First-principles data

## monoclinic NiCoTi<sub>2</sub>Si<sub>2</sub> (space group P2<sub>1</sub>/m, monoclinic)
DFT-PBE results
crystallographic density D<sub>x</sub>: 5.681 g/cm^3
mean nearest-neighbour distance: 2.391 Å
unit-cell parameter a: 6.142 Å
length of lattice vector b: 3.676 Å
unit-cell edge length c: 6.979 Å
conventional unit cell angle β: 90.67 degrees